Simulation summary

| Formula | System | Functional | Remark | Standard Gibbs energy change at 25 °C [kJ/mol] |
|---|---|---|---|---|
| aqueous conversion of [Ba(C4H4O6)(H2O)6] (distorted tricapped trigonal prismatic, singlet, ligand bound by 2 alcohol OH and 1 carboxyl O, protonated at coordinated alcohol O ×2) to [Ba(C4H4O6)(H2O)7] (bicapped square antiprismatic, singlet, ligand bound by 2 alcohol OH and 1 carboxyl O, protonated at coordinated alcohol O ×2) | balanced by liquid water; ligand, in any protonation state: L-tartrate | PBE0-D3(BJ)/SMD//B3LYP-D4 with no outer waters | not checked against measurements | 19.6 |